Calculated properties

| Formula | Symmetry | Method | Remark | DFT-RPBE H2O dissociation barrier starting from the gas-phase molecule [eV] | Dissociation barrier of adsorbed H2O (RPBE) [eV] | RPBE transition-state energy for H2O dissociation [eV] |
|---|---|---|---|---|---|---|
| B4C4Nb4Ta3 (001) | Immm | RPBE | on (001), O next to Nb, H to C and Nb | 0.44 | 0.70 | 0.44 |